Simulation summary

| Formula | Case | Theory | Remark | Result |
|---|---|---|---|---|
| the reaction SiCH3* + H* → CH4* + Si* on Si-terminated Mo3Si(110) | - | RPBE//rev-vdW-DF2 | not checked against measurements | reaction energy relative to isolated adsorbed species, without coadsorbate interactions -0.19 eV |
| CHCHCO + O → CCHCO + OH reaction with all species adsorbed on Rh(111) | - | optB88-vdW//rev-vdW-DF2 | not checked against measurements | reaction energy relative to isolated adsorbed species, without coadsorbate interactions 0.29 eV |
| amorphous-phase Al2SiO5 | reaction Al-O + H2O → Al-OH + H-O of one molecule with one Al-O bond, 3-bond average, typical sites | r²SCAN+rVV10 | this method missed its lab check on reaction energies; a learned potential made the glass; the search is unsure in glasses with a metal; at some sites the attacked bond doesn't fully break | product-state energy with the free molecule plus empty glass as the zero of energy (negative = more stable) 0.44 eV |
| clean Mo(110) | reaction HfCl4 → HfCl3* + Cl* at a full inhibitor layer of ethanol (bound by EtOH → C2H5O* + ½ H2; 5.9 per nm²), less one molecule per cell,, lateral cell area: 1.54 nm² | optB88-vdW//r²SCAN+rVV10 | not checked against measurements; the inhibitors move aside, over an unknown barrier; the reference layer relaxed to a lower form | ΔE_rxn (separated reactants → adsorbed products) -0.43 eV |
| clean Ru(0001) | reaction Ru(C6H6)(chd) → Ru(chd)* + C6H6* (Ru(C6H6)(chd) = (benzene)(1,3-cyclohexadiene)ruthenium) at a full inhibitor layer of (dimethylamino)trimethylsilane (bound by SiMe3(NMe2) → SiC5H14N* + ½ H2; 1.9 per nm²), lateral cell area: 1.57 nm² | optB88-vdW//r²SCAN+rVV10 | not checked against measurements; the inhibitors move aside, over an unknown barrier | ΔE_rxn (separated reactants → adsorbed products) -0.96 eV |
| decomposition of SiF3I* into SiF3* and I* over Si/Ti-terminated TiSi2(131) in the C54 phase (lattice constants ordered a < b < c) | - | rev-vdW-DF2 | not checked against measurements | reaction energy relative to isolated adsorbed species, without coadsorbate interactions -1.91 eV |
| clean Cu(111) | reaction SiMe3(NHSiMe3) → hmds* + H* (by N-H scission; SiMe3(NHSiMe3) = hexamethyldisilazane), lateral cell area: 0.88 nm² | optB88-vdW//r²SCAN+rVV10 | not checked against measurements | reaction energy with the products still adsorbed and the surface annealed, referenced to the separated reactants 0.45 eV |
| amorphous Al2O3 with 7.2 OH/nm² | reaction Mo(MeCp)(CO)2(NO) → Mo(MeCp)(CO)(NO)* + CO (Mo(MeCp)(CO)2(NO) = dicarbonyl(methylcyclopentadienyl)(nitrosyl)molybdenum) at a full inhibitor layer of aniline (bound by aniline + OH* → C6H6N* + H2O; 4.5 per nm²), less one molecule per cell,, lateral cell area: 1.11 nm² | r²SCAN+rVV10 | not checked against measurements; one patch of a glass that a learned potential made; the slab has a lower form | energy of the separated products relative to the separated reactants 1.88 eV |
| phosphosilicate glass with one P to eight Si (modelled as Si32P4O74) | reaction Si-O + NH3 → Si-NH2 + H-O of one molecule with one Si-O bond, at one 1.61 Å bond picked as typical, with the attacked Si bonded to 4 O, and the leaving O to 2 Si at an angle of 156° to the bond | rev-vdW-DF2 on r²SCAN+rVV10 geometries | the same calculation in r2SCAN+rVV10 missed its lab check on reaction energies; the glass is a bond-switching model; other bonds change too; the attacked bond doesn't fully break | product-state energy with the free molecule plus empty glass as the zero of energy (negative = more stable) 0.73 eV |
| disordered RuO2 layer on Ru(0001), with 3.8 OH per nm² (a model of ruthenium's native oxide) | reaction Ru(tmm)(CO)3 → Ru(tmm)(CO)2* + CO (Ru(tmm)(CO)3 = tricarbonyl(trimethylenemethane)ruthenium) at a full inhibitor layer of bis(dimethylamino)dimethylsilane (bound by SiMe2(NMe2)2 + H* → SiC4H12N* + C2H7N; 1.9 per nm²), lateral cell area: 1.57 nm² | r²SCAN+rVV10 | not checked against measurements; one patch of a glass that a learned potential made | energy of the separated products relative to the separated reactants 1.10 eV |
| Si(111) with one H on each top Si atom | etch step (*Si)3SiBr + Br(g) → (*Si)2SiBr2 + *Si• (Br• breaking the Si-Si back bond), lateral cell area of 1.15 nm² | r²SCAN+rVV10 | not checked against measurements; its electronic state is in doubt; without the halogen atom's spin-orbit coupling | energy of the product relative to the separated reactants -0.46 eV |
| amorphous SiO2 of low density | reaction Si-O + H2O → Si-OH + H-O of one molecule with one Si-O bond, lowest found in a search over such bonds | rev-vdW-DF2 on r²SCAN+rVV10 geometries | the same calculation in r2SCAN+rVV10 missed its lab check on reaction energies; the glass is a bond-switching model | product-state energy with the free molecule plus empty glass as the zero of energy (negative = more stable) -0.45 eV |
| CH3CH2OH + F → CH3CH2O + HF reaction with all species adsorbed on W(110) | - | RPBE//rev-vdW-DF2 | not checked against measurements | reaction energy relative to isolated adsorbed species, without coadsorbate interactions 0.19 eV |
| the reaction CH3C(C)(CH3)NH2* → CH3C(C)(CH2)NH2* + H* on Co(0001) | - | RPBE//rev-vdW-DF2 | not checked against measurements | reaction energy relative to isolated adsorbed species, without coadsorbate interactions 0.67 eV |
| amorphous Si3N4 with 4.3 NH2 and 4.3 NH per nm² | etch step (*N)3Si(NH2) + HF(g) + HF(g) → (*N)2SiF(NH2) + *NH + HF(g) (HF breaking the Si-N back bond, with a second HF as the proton's relay), at a site where one Si atom starts bonded to N at 1.73, N at 1.73, N at 1.79, N at 1.79 Å, 1.16 nm² cell | r²SCAN+rVV10 | not checked against measurements; its edge-sharing tetrahedra may be unusually reactive; one patch of a glass that a learned potential made; one site of one small amorphous model; the surface is metastable, as it has a lower form | net reaction energy including product desorption, relative to the separated reactants -2.02 eV; energy of the adsorbed products relative to the separated reactants, before desorption -2.85 eV; product desorption energy 0.83 eV |
| oxygen transfer from adsorbed MoO2Cl2 to the Si-terminated (10-11) surface of hexagonal MoSi2 to form adsorbed MoOCl2 | - | RPBE//rev-vdW-DF2 | this method puts whole depositions too far uphill | reaction energy relative to isolated adsorbed species, without coadsorbate interactions -0.49 eV |
| fluorinated wurtzite ZnO(10-10), with 11.9 F per nm² | ligand transfer F* + CCl4 → Cl* + CFCl3, which hands Cl to a top Zn atom (originally bonded to 4 F and 1 O), 1.34 nm² cell | r²SCAN+rVV10 | not checked against measurements; the product has a lower form; the surface is metastable, as it has a lower form | net reaction energy including product desorption, relative to the separated reactants -0.05 eV; product desorption energy 0.65 eV |
| clean (100)-oriented TiN surface | reaction AlMe2(OiPr) → AlMe(OiPr)* + Me* (AlMe2(OiPr) = isopropoxodimethylaluminium), lateral cell area: 1.16 nm² | r²SCAN+rVV10 | not checked against measurements | ΔE_rxn (separated reactants → adsorbed products) -1.51 eV |
| surface reaction AlBr(ads) + H(ads) → Al(ads) + HBr(ads) on Al/Sc-terminated Al3Sc(111) | - | rev-vdW-DF2 | this method puts whole depositions too far uphill | reaction energy relative to isolated adsorbed species, without coadsorbate interactions 1.73 eV |
| dissociation of adsorbed Ir(CH2CHCH2) into adsorbed Ir(CH2CHCH) and H on Ir(211) | - | optB88-vdW//rev-vdW-DF2 | this method puts whole depositions too far uphill | reaction energy relative to isolated adsorbed species, without coadsorbate interactions -0.26 eV |
| Cl-terminated Si(001)-(2×1) | reaction SiH4(g) + Cl* → SiH3* + HCl(g) (exchange with a surface group; the two bonds swap partners) at a surface Ge atom next to Ge, 2.36 nm² slab cell | RPBE//r²SCAN+rVV10 | not checked against measurements; other bonds change too | overall reaction energy, from separated reactants to separated products 0.32 eV; E(adsorbed products) − E(separated reactants), before desorption 1.21 eV |
| formation of MoF3* and NH3* from Mo(NH3)F3* on the Mo/N-terminated (001) facet of β-phase Mo2N | - | r²SCAN+rVV10//rev-vdW-DF2 | this method puts whole depositions too far uphill; the program warned about an electronic state | reaction energy relative to isolated adsorbed species, without coadsorbate interactions -0.05 eV |
| *SiClI → *SiCl + *I on CoSi2(111) (Si-terminated) | - | optB88-vdW//rev-vdW-DF2 | not checked against measurements | reaction energy relative to isolated adsorbed species, without coadsorbate interactions -0.20 eV |
| H2O* + Cl* -> HCl* + OH* on Al/Ni-terminated NiAl (110) | - | optB88-vdW//rev-vdW-DF2 | not checked against measurements | reaction energy relative to isolated adsorbed species, without coadsorbate interactions 0.56 eV |